DFT results

Q: What does HISS give for a (110) slab of AsBiCa2Cd (Cmc21) (8.6 Å thin film)?
A: The ionisation energy is 3.39 eV.

Task: estimate the PBEsol result for neutral antisite molybdenum on the tungsten sublattice (next to 7 Mo and 1 W) in Mo13W3 (Amm2) (supercell of 32 atoms).
Answer: mean density of states in a window of roughly ±0.4 eV centred on EF 0.653 states/eV per atom

Q: What does r2SCAN give for a (100) slab of Au8Rh (I4/mmm) (8.6 Å thin film)?
A: The average distance from each atom to its closest neighbor is 2.779 Å, the slab thickness d between the centres of the outermost atoms is 7.030 Å and the min. internuclear distance is 2.714 Å.

Q: What does HSE06 give for AuO (P21/c)?
A: The calculated smallest valence-to-conduction band gap at the same k-point is 1.327 eV.